Crystal & Symmetry & Case & Method & Result \\
\hline
KSbS$_2$ & C2/c, #15 & +3.38% shear strain between [001] and [010] & DFT (r2SCAN) & ⟨d$_{NN}$⟩ 2.628 Å; shortest K nearest-neighbour distance 3.202 Å; longest K bond length in the first coordination shell 3.257 Å \\
InAgI$_2$ & I4/mcm, #140 & +2% biaxial strain in the (110) plane, other dimensions held & DFT (r2SCAN) & ⟨d$_{NN}$⟩ 3.088 Å; shortest In nearest-neighbour distance 3.668 Å; longest In bond length in the first coordination shell 4.248 Å \\
SnPS$_3$ & P2$_1$/c, #14 & +1.5% biaxial strain in the (001) plane, other dimensions held & DFT (PBE) & ⟨d$_{NN}$⟩ 2.185 Å; shortest S nearest-neighbour distance 2.032 Å; longest S bond length in the first coordination shell 2.054 Å \\
Ta2Nb3C5 & C2/m & on the lattice of Ta2Nb3N5 & DFT (r2SCAN) & ⟨d$_{NN}$⟩ 2.179 Å; mean distance d$_{avg}$ of the 6 nearest atoms from the C site 2.209 Å \\
MgSnGe2O7 & C2 & on the lattice of CdSnGe2O7 & DFT (r2SCAN) & ⟨d$_{NN}$⟩ 1.825 Å; mean distance d$_{avg}$ of the 4 nearest atoms from the Mg site 2.137 Å \\
VNiSi & F-43m & +2.25% shear strain between [001] and [110] & DFT (PBEsol) & ⟨d$_{NN}$⟩ 2.332 Å; shortest Si nearest-neighbour distance 2.332 Å; longest Si bond length in the first coordination shell 2.363 Å \\
TiHf$_3$O$_8$ & Cmmm, #65 & on the lattice of Hf3ZrO8 & DFT (r2SCAN) & ⟨d$_{NN}$⟩ 2.165 Å; mean distance d$_{avg}$ of the 8 nearest atoms from the Ti site 2.156 Å \\
PdCo$_2$Ge & Fm$\bar{3}$m, #225 & on the lattice of Co2NiGe & DFT (PBEsol) & ⟨d$_{NN}$⟩ 2.427 Å; mean distance d$_{avg}$ of the 8 nearest atoms from the Pd site 2.427 Å \\
AlCuTi$_2$ & Pmmm, #47 & on the lattice of Mn2CuAl & DFT (PBEsol) & ⟨d$_{NN}$⟩ 2.556 Å; mean distance d$_{avg}$ of the 12 nearest atoms from the Ti site 2.599 Å \\
Al2TeSe & - & sheet & DFT (r2SCAN) & ⟨d$_{NN}$⟩ 2.553 Å; vertical distance between the top and bottom atoms 4.967 Å; unit-cell parameter a 3.929 Å; mean distance d$_{avg}$ of the 4 nearest atoms from the Al site 2.569 Å \\
SnSiO$_4$ & Cc, #9 & +3.6% shear strain between [010] and [001] & DFT (PBE) & ⟨d$_{NN}$⟩ 1.685 Å; shortest Si nearest-neighbour distance 1.618 Å; longest Si bond length in the first coordination shell 1.650 Å \\
InSbSeTe$_2$ & - & 2D form & DFT (PBE) & ⟨d$_{NN}$⟩ 2.949 Å; vertical distance between the top and bottom atoms 6.829 Å; unit-cell parameter a 4.226 Å; mean distance d$_{avg}$ of the 6 nearest atoms from the In site 2.949 Å \\
Ga$_3$ScN$_4$ & Pm$\bar{3}$m, #221 & +1.5% biaxial strain in the (110) plane, other dimensions held & DFT (PBEsol) & ⟨d$_{NN}$⟩ 2.170 Å; shortest Sc nearest-neighbour distance 2.170 Å; longest Sc bond length in the first coordination shell 2.186 Å \\
Hf2TiSe6 & - & sheet, -2% uniaxial strain in its plane, at right angles to a shortest lattice vector & DFT (PBEsol) & ⟨d$_{NN}$⟩ 2.576 Å; vertical distance between the top and bottom atoms 3.156 Å; shortest Se nearest-neighbour distance 2.557 Å; longest Se bond length in the first coordination shell 2.646 Å; transverse in-plane strain ε$_{trans}$ 0.397 % \\
Hf3SnO8 & Pmm2 & +2% uniaxial strain along [100], other dimensions held & DFT (PBE) & ⟨d$_{NN}$⟩ 2.057 Å; shortest Hf nearest-neighbour distance 2.052 Å; longest Hf bond length in the first coordination shell 2.090 Å \\
magnesium metastannate & C2/m, #12 & on the lattice of CdSnO3 & DFT (PBE) & ⟨d$_{NN}$⟩ 2.083 Å; mean distance d$_{avg}$ of the 4 nearest atoms from the Mg site 2.066 Å \\
indium monoselenide & Pnnm, #58 & on the lattice of InS & DFT (PBEsol) & ⟨d$_{NN}$⟩ 2.591 Å; mean distance d$_{avg}$ of the 3 nearest atoms from the Se site 2.653 Å \\
double perovskite ZrLa$_2$MgO$_6$ & - & +1.5% uniaxial strain along [100], other dimensions held & DFT (PBEsol) & ⟨d$_{NN}$⟩ 2.154 Å; shortest Zr nearest-neighbour distance 2.090 Å; longest Zr bond length in the first coordination shell 2.103 Å \\
GeBi$_2$Te$_4$ & - & 2D form, +6% biaxial strain in its plane & DFT (PBE) & ⟨d$_{NN}$⟩ 3.097 Å; vertical distance between the top and bottom atoms 10.70 Å; shortest Ge nearest-neighbour distance 2.938 Å; longest Ge bond length in the first coordination shell 2.938 Å \\
Ti$_3$HfN$_2$ & Amm2, #38 & +1% biaxial strain in the (010) plane, other dimensions held & DFT (PBEsol) & ⟨d$_{NN}$⟩ 2.104 Å; shortest N nearest-neighbour distance 2.083 Å; longest N bond length in the first coordination shell 2.212 Å \\
Al$_2$PbS$_4$ & Cccm, #66 & +2% biaxial strain in the (001) plane, other dimensions held & DFT (PBEsol) & ⟨d$_{NN}$⟩ 2.388 Å; shortest Al nearest-neighbour distance 2.270 Å; longest Al bond length in the first coordination shell 2.301 Å \\
NiHfSi$_2$ & Pmn2$_1$, #31 & +1.5% uniaxial strain along [100], other dimensions held & DFT (PBE) & ⟨d$_{NN}$⟩ 2.478 Å; shortest Ni nearest-neighbour distance 2.393 Å; longest Ni bond length in the first coordination shell 2.595 Å \\
IrSi$_2$ & Fm$\bar{3}$m, #225 & +2.4% uniaxial strain along [001], other dimensions held & DFT (r2SCAN) & ⟨d$_{NN}$⟩ 2.479 Å; shortest Si nearest-neighbour distance 2.479 Å; longest Si bond length in the first coordination shell 2.479 Å \\
Ge$_2$BiSbTe$_5$ & R3m, #160 & +1.6% biaxial strain in the (0001) plane, other dimensions held & rev-vdW-DF2 & ⟨d$_{NN}$⟩ 2.992 Å; shortest Bi nearest-neighbour distance 3.099 Å; longest Bi bond length in the first coordination shell 3.228 Å \\